DFT results

| crystal | space group | case | method | result | measured |
|---|---|---|---|---|---|
| Mg3Zn4S5Se2 | R3m, rhombohedral | - | PBEsol | theoretical smallest direct gap 1.748 eV | - |
| Cd4ZnSTe4 | R3m, rhombohedral | -0.5% biaxial strain parallel to (11-20) | HSE06 | theoretical smallest direct gap 1.173 eV; energy relative to the unstrained cell 0.378 meV/atom; mean in-plane stress, positive in tension -0.379 GPa | - |
| AlB2N3 | Imm2, orthorhombic | under uniaxial strain of -1.5% in the [010] direction, other dimensions fixed | HSE06 | theoretical smallest direct gap 4.896 eV | - |
| In3GaP3As | Pm, monoclinic | -2.25% biaxial strain parallel to (001), zero out-of-plane strain | LDA | theoretical smallest direct gap 0.599 eV | - |
| cubic GaAs | - | +1.5% uniaxial strain parallel to [001] | r²SCANh | theoretical smallest direct gap 1.353 eV | unstrained GaAs (sphalerite, F-43m): band gap = 1.42 eV (298 K) |
| BeHg3TeS3 | R3m, rhombohedral | under uniaxial strain of -2.4% in the [1-100] direction, other dimensions fixed | HSE06 | theoretical smallest direct gap 1.266 eV; energy relative to the unstrained cell 3.707 meV/atom; uniaxial stress, positive in tension -2.035 GPa | - |
| Hf3GeO8 | Immm, orthorhombic | - | HSE06 | theoretical smallest direct gap 3.984 eV | - |
| RaMgPH | P3m1, trigonal | +0.5% biaxial strain parallel to (0001) | rVV10+SOC | theoretical smallest direct gap 2.170 eV | - |
| NaSrTlCl6 | P312, trigonal | - | HSE06 | theoretical smallest direct gap 3.409 eV | - |
| Mg4Cd2TeSe5 | P1, triclinic | under uniaxial strain of +2% in the [001] direction, other dimensions fixed | rVV10 | theoretical smallest direct gap 1.399 eV | - |
| Mg4SeTe3 | R3m | - | GW (G₀W₀@r²SCAN) | theoretical smallest direct gap 3.492 eV | - |
| Ag2CdSiS2Se2 | Fmm2, orthorhombic | - | HSE06 | theoretical smallest direct gap 1.719 eV | - |
| Al7As2Sb5 | R3m, rhombohedral | - | HISS+SOC | theoretical smallest direct gap 1.186 eV | - |
| MgY2SiO6 | R-3 | - | HSE06 | theoretical smallest direct gap 6.978 eV | - |
| SnGeO4 | I-4m2, tetragonal | -1.6% biaxial strain parallel to (001) | GW (G₀W₀@r²SCAN) | theoretical smallest direct gap 4.255 eV | - |
| HfO2 | C2/m, monoclinic | in the TiO2 lattice | r²SCANh | theoretical smallest direct gap 6.220 eV | unstrained HfO2 (phase not stated): smallest direct gap = 5.9 eV |